First-principles data

- triclinic Th2Ir2Pt4Ga [P-1, no. 2]: r2SCAN magnetic moment 0.00 μB per atom
- monoclinic Pd4Ga3Sn [P2_1, no. 4]: PBEsol bulk modulus B0 142 GPa